Simulation summary

* Ba3Ir2Sn4 (C2/m): DFT-r2SCAN resistivity times mean free path along worst axis 59.6 ×10⁻¹⁶ Ω m²
* ordered LaIn$_{0.75}$Ga$_{0.25}$ (Pmm2): DFT-r2SCAN resistivity times mean free path along worst axis 58.8 ×10⁻¹⁶ Ω m², spin polarisation of current 1 %
* SrAgAl2Si (Imm2): DFT-r2SCAN resistivity times mean free path along worst axis 40.2 ×10⁻¹⁶ Ω m²
* Sr2Pd12Ga7 (P-6): DFT-r2SCAN resistivity times mean free path along worst axis 29.5 ×10⁻¹⁶ Ω m²